Calculated properties

rhombohedral ZnInGaO4 (indium gallium zinc oxide) in #160, Mg_Ga, ordered model, charge -1 | r2SCAN meta-GGA | d(Mg–O) for the 3 closest O atoms: 1.99 Å | Mg–O bond-stretching force constant (3 nearest O neighbours): 5.1 eV/Å² | Mg–O distance (4th nearest O atom): 2.02 Å | bond-stretching force constant k between Mg and its 4th closest O atom: 3.8 eV/Å² | Mg–O distance (5th nearest O atom): 2.05 Å | bond-stretching force constant k between Mg and its 5th closest O atom: 3.2 eV/Å²